orthorhombic KNaS3 [Cmc21] / r2SCAN+rVV10 / net magnetization 0.00 μB per atom
tetragonal Sc4AsSe3 [I4/mmm] / DFT (r2SCAN) / net magnetization 0.00 μB per atom